First-principles data

* slab model of the monoclinic ZrO2 (010) surface (P21/c, free-standing, 6 cation layers), 1 O removed per 27 Å² of each surface, with 2 Cl added in place of each: r²SCAN+rVV10 (remark: not checked against measurements) σ_surf along the 5.13 Å cell vector (tension-positive convention) -3.43 N/m, surface stress component perpendicular to the 5.13 Å axis (positive in tension) -2.37 N/m, magnitude of the surface shear stress along the 5.13 Å cell edge 0.87 N/m